Computed values

Formula & Symmetry & System & Functional & Remark & Surface energy per unit area [J/m²] \\
\hline
AgZn2InTe4 & I-4 & (102) surface & r²SCAN+rVV10 & may be polar & 0.51 \\